Calculated properties

We ran GGA-PBEsol on the (11-20) facet of Ba2SrCa [R3m] (4.2 Å thick layer) and found that its WF is 2.5 eV. We ran PBEsol+DMFT on a neutral silver vacancy defect (Vac_Ag) (6-fold site) in Ti3Ag3S8 [R-3m] (28-atom simulation cell) and found that its max. long-lived d moment (PM state) is 0.016 μB and its largest instantaneous d-electron local moment is 1.447 μB. We ran GGA-PBEsol on nickel on the copper site (Ni_Cu) in UCuAs2 [P4/nmm] (1 out of 8) and found that its substitution energy E_sub is -0.7 eV. When Lu substituting for Ba in BaH5O3Cl [P4/nmm] (1 in 4) is calculated with SG4 (remark: doubtful: it includes the strain energy of another functional's geometry), the substitution energy E_sub is 2.7 eV. We ran HSE on selenium on the phosphorus site (Se_P) (site 3 of 4) in Ga2Al5P4As3 [R3m] (1 out of 16) and found that its calculated largest energy gap near the Fermi level is 1.395 eV and its calculated energy separation between the highest filled and lowest empty states is 0.000 eV. When the (100) surface of Nb2Pd [Fmmm] (7.2 Å film) is calculated with MACE-MPA-0 (machine-learned potential), the surface energy σ is 2.2 J m-2. When a two-dimensional structure of MoVSe2Te2 [Pm] (2L) is calculated with rVV10 (remark: doubtful), the WF is 5.2 eV. We ran r2SCAN+rVV10 on magnesium on the sodium site (Mg_Na) in NaLi2CrO4 [I-42m] (1 out of 4) and found that its net spin magnetisation per cell is 5 μB and its maximum spin magnetic moment on a single atom is 1.232 μB.